Computed values

PBEsol run on Ca3Ag3PAs2 (P-6) finished: lattice constant a = 7.037 Å, unit cell dimension c = 4.218 Å, density ρ = 5.735 g/cc, mean nearest-neighbour distance = 2.752 Å
PET-MAD-S 1.6 (machine-learned potential) run on ordered InAs0.5Sb0.5 (Pmn2_1) finished: mean atomic volume = 31.5 Å³ per atom
r2SCAN run on MoVC2 (Pmma) finished: average DOS within approximately ±0.2 eV of the Fermi level = 0.603 states/eV per atom
HSEsol run on ScHF2 (P4/mmm) finished: theoretical energy gap = 4.70 eV
RPBE run on indium monophosphide, -1.2% biaxial strain in the (001) plane finished: theoretical min. direct gap = 0.781 eV [experiment: unstrained InP (cubic (-43m), F-43m): band gap = 1.35 eV]
PET-OMat-S (machine-learned potential) run on LuVO3 (Pm-3m) finished: mean atomic volume = 11.5 Å³ per atom
LDA run on W2S3Se (P3m1) finished: theoretical energy gap = 0.87 eV
PBE run on HfWO5 (Pmn2_1) finished: mean atomic volume = 14.3 Å³ per atom
PBEsol run on Sc2YN3 (I4/mmm) finished: elastic tensor component C33 = 392.3 GPa, elastic tensor component C44 = 146.2 GPa, ν_H = 0.196, longitudinal wave speed c_L in a polycrystal = 8.819 km/s, transverse acoustic velocity v_T in polycrystalline form = 5.423 km/s, Debye temperature Θ_D from the average sound velocity = 771.4 K
PBE+D3(BJ) run on rhombohedral perovskite lanthanum aluminium oxide finished: formation energy per atom = -3.48 eV per atom [experiment: formation enthalpy = -3588 kJ/mol for La2Al2O6, or -3.7185 eV/atom (298 K)]
LDA run on Ga2NP (P3m1), -0.5% biaxial strain in the (0001) plane finished: average DOS within approximately ±0.2 eV of the Fermi level = 0.082 states/eV per atom, strain energy E_s = 0.574 meV per atom, average in-plane normal stress (+ tensile, − compressive) = -1.204 GPa
PBEsol run on Au4AgIn2Sn (Pmm2) finished: theoretical energy gap = 0.00 eV
PET-OMat-S (machine-learned potential) run on Zr3MoN4 (Cmmm) finished: polycrystalline shear modulus in the Voigt-Reuss-Hill approximation = 112.9 GPa, Young's modulus (Voigt–Reuss–Hill average) = 294.8 GPa, ν_H = 0.306, longitudinal wave speed c_L in a polycrystal = 7.279 km/s, transverse acoustic velocity v_T in polycrystalline form = 3.849 km/s, Debye temperature Θ_D from the average sound velocity = 566.0 K
PET-OMat-S (machine-learned potential) run on NbMo2PtS8 (P-6m2) (remark: doubtful: it includes the strain energy of another functional's geometry) finished: formation energy per atom = -0.60 eV per atom
PBE run on Ga5AlN6 (Cm), +3% biaxial strain in the (001) plane finished: conduction-band effective mass = 0.16 m₀
r2SCAN run on PdNiGe2 (Pmn2_1), +1% uniaxial strain along [001], other dimensions held finished: average DOS within approximately ±0.2 eV of the Fermi level = 0.312 states/eV per atom, strain energy E_s = 0.831 meV per atom, uniaxial tensile stress (negative in compression) = 1.841 GPa